MgTiN2 (space group R-3m) (at 1.5 GPa) was studied in B3PW91, where its calculated E_g equals 1.72 eV.

CuAu2NiIn (space group P3m1) was studied in BEEF-vdW, where its V/N equals 18.6 Å3/atom.

Within HSE06, ordered BaS0.5Te0.5 (space group R-3m) is found to have a calculated minimum direct band gap of 2.726 eV.

TaMoW8 (space group P-1) was studied in BEEF-vdW, where its V/N equals 16.3 Å3/atom.

LuBr2I (space group Cmcm) was studied in HSE06, where its calculated minimum direct band gap equals 3.599 eV.

Within PBEsol, TiNiP (space group P6_3/mmc) is found to have a room-temperature resistivity of 74.0 μΩ-cm.

Within r2SCAN, CdZnIn4O8 (space group R3m) is found to have an a-axis length of 6.459 Å, a c lattice constant of 15.42 Å, a crystallographic density D_x of 6.842 g/cc and an average nearest-neighbor distance of 2.118 Å.

Within PBEsol, Nb3P2 (space group P4/mbm) is found to have a V/N of 15.1 Å3/atom.

Within PET-OMat-S (machine-learned potential), RbBa2TaO5 (space group Immm) is found to have a bulk modulus K of 80 GPa.

AlBAs2 (space group P-4m2) (-0.8% uniaxial strain along [001]) was studied in LDA, where its V/N equals 17.5 Å3/atom.

Within PET-OMat-S (machine-learned potential), BaPdSiGe2 (space group I4mm) is found to have an elastic tensor component C44 of 44.81 GPa, a Poisson's ratio (Voigt–Reuss–Hill average) of 0.283, an isotropic aggregate V_P of 4.190 km/s, a v_t (polycrystal) of 2.304 km/s and a Debye temperature from elastic constants of 274.6 K.

Within optB88-vdW, Ti3TaNb2Mo3Al3 (space group Cmm2) (remark: doubtful: it includes the strain energy of another functional's geometry) is found to have a formation energy per atom of -0.28 eV atom⁻¹.